Ag2CdSnS3Se (space group Cm) by r2SCAN meta-GGA (remark: without LO-TO splitting) → highest zone-center phonon frequency 331 cm-1
Sr2AuO2I (space group R-3m) by GGA-PBEsol (remark: without LO-TO splitting) → highest zone-center phonon frequency 590 cm-1
Sr2CaO3 (space group P-3m1), biaxially strained by -1% in the (0001) plane by r2SCAN meta-GGA (remark: without LO-TO splitting) → highest zone-center phonon frequency 487 cm-1
BiMoN3 (space group Cmcm), at the lattice parameters of YMoN3 by GGA-PBEsol (remark: without LO-TO splitting) → highest zone-center phonon frequency 885 cm-1